First-principles data

When scheelite-type zirconium orthogermanate is calculated with GW (G₀W₀@PBE), the computed minimum direct band gap is 5.920 eV.
We ran PBE on orthorhombic W2ReO9 (No. 65) and found that its longest center-to-vertex distance in the Re coordination polyhedron is 1.910 Å.